Calculated properties

crystal; space group; functional; K_0 [GPa]
calcium selenide (Ca4Se3); Pm-3m; r²SCAN+rVV10; 45